According to HSE06, a complex of a C vacancy defect and a vanadium atom occupying a Si lattice site in 4H-silicon carbide (4H polytype, charge 0, spin 1/2, on the hexagonal site of C and the hexagonal site of Si, about Cs symmetry, nucleus: C with 4 Si at 1.87 to 1.89 Å, 3.46 Å from the atom with the most spin, mean of 2 alike) has an isotropic HFCC for ¹³C of -14.3 MHz, a dipolar ¹³C hyperfine coupling constant T (A∥ = a_iso + 2T) of -1.86 MHz, a spin-up minus spin-down electron count in the atom's Voronoi cell of -0.024 electrons, a spin-up minus spin-down s occupation in the atom's PAW sphere of -0.002 electrons and a site-projected net spin of p character (PAW sphere) of -0.011 electrons. At the HSE06 level, the Zn_C defect in diamond (carbon) (charge -1, spin 1/2, about C3v symmetry, nucleus: C with 4 C at 1.49 to 1.56 Å, 1.49 Å from the atom with the most spin, mean of 3 alike) shows an isotropic HFCC for ¹³C of -16.3 MHz, a dipolar ¹³C hyperfine coupling constant T (A∥ = a_iso + 2T) of 1.47 MHz, a spin-up minus spin-down electron count in the atom's Voronoi cell of 0.002 electrons, a spin-up minus spin-down s occupation in the atom's PAW sphere of -0.002 electrons and a site-projected net spin of p character (PAW sphere) of -0.006 electrons.